First-principles data

RuSn2 [I4/mcm, #140], substitutional Pb on the Ru site, 1 in 8 / SOGGA11 / near-Fermi-level density of states (DOS, window half-width ≈ 0.4 eV) 0.474 states/eV per atom
Ca2Pd9Bi [P4/mmm, #123] / PBEsol / near-Fermi-level density of states (DOS, window half-width ≈ 0.4 eV) 0.688 states/eV per atom
Au7AgIn2Sn2 [C2/m, #12], substitutional Bi on the Sn site, 1 in 4 / SG4 (remark: doubtful) / near-Fermi-level density of states (DOS, window half-width ≈ 0.4 eV) 0.355 states/eV per atom
BaCuS2 [P4/mmm] / HSE06 / near-Fermi-level density of states (DOS, window half-width ≈ 0.4 eV) 0.263 states/eV per atom / modulus of rigidity (Hill average) 26.18 GPa / Young's modulus (Voigt–Reuss–Hill average) 67.82 GPa / elastic constant C11 115.3 GPa / elastic constant C12 53.64 GPa / elastic constant C13 22.34 GPa
MoCo3Al2 [P4/mmm, #123], substitutional In on the Al site, 12.5% In / r2SCAN / near-Fermi-level density of states (DOS, window half-width ≈ 0.4 eV) 0.555 states/eV per atom
TaSn2SSe5 [Cm, #8], neutral Li interstitial defect, 27-atom cell / r²SCAN+D3(BJ) / near-Fermi-level density of states (DOS, window half-width ≈ 0.4 eV) 0.274 states/eV per atom
PtAg [Pmmn, #59], substitutional Au on the Ag site, 1 in 16 / HSE12s / near-Fermi-level density of states (DOS, window half-width ≈ 0.4 eV) 0.327 states/eV per atom
LaIr2Ge [I41/amd] / PBEsol / near-Fermi-level density of states (DOS, window half-width ≈ 0.4 eV) 0.426 states/eV per atom
HfZrNbS6, neutral antisite Nb on the Zr sublattice in a sheet, 36-atom cell / SG4 / near-Fermi-level density of states (DOS, window half-width ≈ 0.4 eV) 0.368 states/eV per atom
ZrAuGe2 [P4/nmm, #129] / PBEsol / near-Fermi-level density of states (DOS, window half-width ≈ 0.4 eV) 0.441 states/eV per atom
antiperovskite Sc3InN [Pm-3m], C substituting for N, 1 in 8 / PBEsol / near-Fermi-level density of states (DOS, window half-width ≈ 0.4 eV) 0.430 states/eV per atom
In3BiTe4 [Pmmn, #59], substitutional Pb on the In site (site 2 of 2), 1 in 12 / r2SCAN / near-Fermi-level density of states (DOS, window half-width ≈ 0.4 eV) 0.427 states/eV per atom